| formula | space group | system | method | remark | result |
|---|---|---|---|---|---|
| Zn5Te4S | Imm2 | Te vacancy, site 4d at 0 0.3 0.29, in the growth that favours it most | r2SCAN+rVV10 with HSE06 band edges | - | defect formation energy at the valence band maximum (q = +2) 0.93 eV; defect formation energy at the valence band maximum (q = +1) 1.98 eV; defect formation energy at the valence band maximum (q = 0) 1.97 eV; defect formation energy at the valence band maximum (q = -1) 3.60 eV; defect formation energy at the valence band maximum (q = -2) 4.87 eV; defect formation energy at the valence band maximum (q = -3) 7.34 eV |
| zincblende gallium(III) phosphide | #216 | vacancy–O defect pair (Vac(P)–O(P)) | hybrid DFT (HSE06) | the host may rearrange around O_P–v_P(+2); the host may rearrange around O_P–v_P(0); O_P–v_P can rearrange into a lower defect | trap level E_t − E_v (+2/0) 0.68 eV; trap depth E_c − E_t (+2/0) 1.55 eV |
| BaP8 | P-1 | (100) surface, ending in P over P | DFT (r2SCAN) | - | out-of-plane displacement of outer phosphorus atoms (positive away from the slab centre) -0.73 Å |
| triclinic cobalt metavanadate | - | (010) slab, terminated by 3 O over V | r2SCAN+U | - | surface energy per unit area 0.51 J/m2 |
| monoclinic hafnia | #14 | In–Al defect pair (In(Hf)–Al(Hf)) | hybrid DFT (HSE06) | the host may rearrange around Al_Hf–In_Hf(0) | trap level E_t − E_v (0/-2) 1.57 eV; trap depth E_c − E_t (0/-2) 4.12 eV |
| LaNiSb | #216 | (111) slab, terminated by a half-occupied layer of La over Ni, from the bulk band edges | DFT (r2SCAN) | - | IP 2.10 eV |
| K2NiF4-type Sr2MnO4 | - | (100) slab, terminated by Sr2MnO4 over Sr2MnO4 | r2SCAN+U | - | local moment on the manganese atoms nearest the surface 3.15 μB |
| Rh2O3(II)-type aluminum oxide | - | Al vacancy defect (Vac(Al)) | r2SCAN with HSE06 band edges | - | zero-phonon line for electron capture in charge state -2 4.20 eV; lattice reorganization energy λ (e⁻ capture, initial q = -2) 1.38 eV; average phonon energy ⟨ħω⟩ for electron trapping at a defect of charge -2 81 meV; lower bound on the Huang–Rhys factor S for electron capture in charge state -2 17.1; classical barrier for nonradiative electron capture in the -2 charge state 1.43 eV; photoluminescence peak energy for radiative recombination of a conduction-band electron with the defect in charge state -2 2.81 eV |